r²SCAN+rVV10 gives the La2AsSe (110) surface (P4/mmm, No. 123) a workfunction of 2.70 eV.

r²SCAN+rVV10 predicts that the (021) surface of ScOs3B4 (Cmcm) has a specific surface energy of 3.66 J/m^2.

r²SCAN+rVV10 predicts that the Os4LaB4 (100) surface (P4_2/n, No. 86) has a specific surface energy of 2.75 J/m^2.

r²SCAN+rVV10 predicts that LaSiBr (P-3m1, No. 164) has a formation enthalpy of -1.49 eV/atom.

r²SCAN+rVV10 predicts that GaYI (P-3m1, No. 164) has a formation enthalpy of -1.23 eV/atom.

r²SCAN+rVV10 gives Ba2AgO2Br (R-3m) a magnetization M of 0.00 μB per atom.

r²SCAN+rVV10 predicts that Ba2CuO2Cl (R-3m) has a bulk elastic modulus of 50 GPa.

r²SCAN+rVV10 predicts that the (001) surface of Y3Os8B6 (Fmmm) has a specific surface energy of 2.91 J/m^2.